DFT results

| formula | space group | method | remark | enthalpy of formation [eV atom⁻¹] |
|---|---|---|---|---|
| YLuScAlO6 | R3 | WC | doubtful: it includes the strain energy of another functional's geometry | -3.45 |
| SnSi4Ge5 | I-4 | r²SCAN | - | 0.03 |
| ScAlN2 | Pna21 | GGA-PBE | - | -1.50 |
| GeZrTiO6 | P3m1 | GGA-PBEsol | doubtful: it includes the strain energy of another functional's geometry | -2.55 |
| Co3Ni4Cu | P2/m | revTPSS | doubtful: it includes the strain energy of another functional's geometry | 0.07 |
| InGa3Se3S | P3m1 | r2SCAN+rVV10 | - | -0.68 |
| LuNi4B | P6/mmm | GGA-PBE | - | -0.52 |
| Ge2SbAsTe5 | P3m1 | r2SCAN+rVV10 | doubtful: it includes the strain energy of another functional's geometry | -0.04 |
| Nb3Mn3Al2 | R3m | GGA-PBE | - | -0.14 |
| CoAu2Ag | Pmm2 | GGA-PBE | - | 0.24 |
| CuBiBr4 | Cmmm | r²SCAN | - | -0.73 |
| TiVO4 | I-4m2 | GGA-PBE | doubtful: it includes the strain energy of another functional's geometry | -2.74 |
| VNb2WC4 | Pmm2 | revPBE | doubtful: it includes the strain energy of another functional's geometry | -0.15 |
| HfZrSi2O8 | Immm | GGA-PBEsol | - | -2.99 |
| AgSbO2 | C2/m | GGA-PBEsol | - | -0.86 |
| GaAl6 | C2/m | PET-OMat-S (machine-learned potential) | - | 0.01 |